DFT results

Task: estimate the r2SCAN+U result for monoclinic CoCu₂F₉ in C2/m.
Answer: distance between the nearest copper and fluorine atoms 1.86 Å and distance between the nearest cobalt and fluorine atoms 1.87 Å

Q: What does r2SCAN give for Rh2InGa in P4/mmm?
A: The distance between the nearest rhodium and gallium atoms is 2.70 Å and the distance between the nearest rhodium and indium atoms is 2.70 Å.

Task: estimate the r2SCAN result for orthorhombic CuO₆Pt₂Rh in Cmmm.
Answer: distance between the nearest rhodium and oxygen atoms 1.93 Å, distance between the nearest platinum and oxygen atoms 2.00 Å and distance between the nearest copper and oxygen atoms 2.12 Å

Task: estimate the r2SCAN result for tetragonal Pt₃ScZn₂ in P4/mmm.
Answer: distance between the nearest platinum and zinc atoms 2.65 Å and distance between the nearest scandium and platinum atoms 2.83 Å

Q: What does r2SCAN give for orthorhombic Ba₂F₈La in Immm?
A: The distance between the nearest lanthanum and fluorine atoms is 2.37 Å, the distance between the nearest barium and fluorine atoms is 2.68 Å and the d_NN(F–F) is 2.70 Å.

Task: estimate the r2SCAN+rVV10 result for monoclinic C₃H₆N₄O₃ in C2/c.
Answer: distance between the nearest hydrogen and nitrogen atoms 1.01 Å and distance between the nearest carbon and oxygen atoms 1.23 Å

Task: estimate the r2SCAN result for monoclinic IrLi₄O₆Ru in C2.
Answer: distance between the nearest ruthenium and oxygen atoms 1.99 Å, distance between the nearest iridium and oxygen atoms 2.04 Å and distance between the nearest lithium and oxygen atoms 2.06 Å

Task: estimate the r2SCAN result for trigonal In₂La₂PdRh₃ in P3m1.
Answer: distance between the nearest rhodium and indium atoms 2.71 Å, distance between the nearest palladium and indium atoms 2.76 Å and distance between the nearest lanthanum and rhodium atoms 2.97 Å

Task: estimate the r2SCAN+rVV10 result for monoclinic CaCsS₄Ta in P2₁/m.
Answer: distance between the nearest tantalum and sulfur atoms 2.25 Å, distance between the nearest calcium and sulfur atoms 2.86 Å and distance between the nearest cesium and sulfur atoms 3.40 Å

Q: What does r2SCAN give for tetragonal B₂MnTi₂ in P4/mbm?
A: The d_NN(B–B) is 1.78 Å, the distance between the nearest titanium and boron atoms is 2.30 Å and the distance between the nearest manganese and boron atoms is 2.33 Å.

Task: estimate the r2SCAN result for Ca2Zn10Al in Pnnm.
Answer: d_NN(Zn–Zn) 2.30 Å, distance between the nearest zinc and aluminum atoms 2.41 Å and distance between the nearest calcium and zinc atoms 2.98 Å

Task: estimate the r2SCAN result for monoclinic Au₂Cd₃Cs₂ in C2/m.
Answer: distance between the nearest gold and cadmium atoms 2.83 Å and distance between the nearest cesium and gold atoms 3.57 Å

Task: estimate the r2SCAN+U+rVV10 result for Tl2AgMoCl6 in R-3m.
Answer: distance between the nearest molybdenum and chlorine atoms 2.45 Å, distance between the nearest silver and chlorine atoms 2.64 Å and distance between the nearest thallium and chlorine atoms 3.30 Å

Q: What does r2SCAN give for rhombohedral K₂O₁₂SiTe₃ in R3̄m?
A: The distance between the nearest silicon and oxygen atoms is 1.78 Å, the distance between the nearest tellurium and oxygen atoms is 1.86 Å and the distance between the nearest potassium and oxygen atoms is 2.98 Å.

Task: estimate the r2SCAN+U+rVV10 result for bonattite (CuSO₄·3H₂O).
Answer: distance between the nearest hydrogen and oxygen atoms 0.98 Å, distance between the nearest sulfur and oxygen atoms 1.47 Å and distance between the nearest copper and oxygen atoms 1.95 Å

Task: estimate the r2SCAN result for triclinic Au₅GeIn₂ in P1.
Answer: distance between the nearest gold and germanium atoms 2.65 Å, distance between the nearest gold and indium atoms 2.77 Å and d_NN(Au–Au) 2.81 Å

Task: estimate the r2SCAN result for rhombohedral CuIrNiSr in R3m.
Answer: distance between the nearest nickel and iridium atoms 2.43 Å, distance between the nearest iridium and copper atoms 2.46 Å and distance between the nearest strontium and nickel atoms 2.87 Å

Q: What does r2SCAN give for monoclinic Cs₂O₁₂PdPu₃ in C2/m?
A: The distance between the nearest plutonium and oxygen atoms is 1.90 Å, the distance between the nearest palladium and oxygen atoms is 1.97 Å and the distance between the nearest cesium and oxygen atoms is 3.31 Å.

Q: What does r2SCAN give for monoclinic CoSrZn₁₁ in C2/m?
A: The distance between the nearest cobalt and zinc atoms is 2.49 Å, the d_NN(Zn–Zn) is 2.49 Å and the distance between the nearest strontium and zinc atoms is 3.20 Å.

Task: estimate the r2SCAN result for triclinic BrF₈H₂Sr in P1̄.
Answer: distance between the nearest hydrogen and fluorine atoms 1.09 Å, distance between the nearest bromine and fluorine atoms 1.84 Å and distance between the nearest strontium and fluorine atoms 2.45 Å

Task: estimate the r2SCAN+rVV10 result for monoclinic AsCY₄ in C2/c.
Answer: distance between the nearest yttrium and carbon atoms 2.47 Å and distance between the nearest yttrium and arsenic atoms 2.78 Å

Task: estimate the r2SCAN result for orthorhombic AuIn₄RhY₂ in Amm2.
Answer: distance between the nearest rhodium and indium atoms 2.73 Å, distance between the nearest gold and indium atoms 2.80 Å, distance between the nearest yttrium and rhodium atoms 2.98 Å and distance between the nearest yttrium and gold atoms 3.05 Å

Q: What does r2SCAN+U give for rhombohedral O₁₂P₃SnTiZn in R3c?
A: The distance between the nearest phosphorus and oxygen atoms is 1.50 Å, the distance between the nearest titanium and oxygen atoms is 1.98 Å, the distance between the nearest tin and oxygen atoms is 1.99 Å and the distance between the nearest zinc and oxygen atoms is 2.13 Å.

Task: estimate the r2SCAN result for B6As in R-3m.
Answer: d_NN(B–B) 1.73 Å and distance between the nearest boron and arsenic atoms 2.00 Å